DFT results

crystal & space group & system & method & remark & result & measured \\
\hline
GdTa4C5 & R-3m & compare: mixture & GGA-PBEsol & - & GGA-PBEsol bandgap Eg 0.00 eV & - \\
Mo2CoBe3 & P63/mmc & - & r²SCAN & - & computed Eg 0.0 eV & - \\
NaCrF6 & R-3 & - & r2SCAN+U & the magnetic order is undecided & net magnetization 0.1 μB per atom & - \\
ScIrGe & Pnma & - & r²SCAN & - & net magnetization 0.0 μB per atom & - \\
AgRuF4 & P21/c & - & r²SCAN & - & V/N 14 A^3/atom & - \\
TlCu2InS4 & I-4 & - & r²SCAN & - & V/N 22 A^3/atom & - \\
CoVO4 & Imma & - & r2SCAN+U & - & formation energy -1.8 eV per atom & - \\
MnFeO3 & Ibca & - & r2SCAN+U & - & ρ 5.00 g/cm³; signed distance to the hull of all other phases (positive above) 19 meV atom⁻¹ & MnFeO3 (bixbyite, Ia-3): density 4.945 g/cm³ \\
Na2LiScO2(N3)2 & Cm & - & r2SCANh & - & formation energy -1.1 eV per atom & - \\
LaMnH3 & P4/mmm & - & r²SCAN & - & V/N 11 A^3/atom & - \\
Ca3La2Ge3 & Cmcm & - & r²SCAN & - & formation energy -0.8 eV per atom & - \\
FeNiGe & P-62m & - & r²SCAN & - & formation energy -0.1 eV per atom & - \\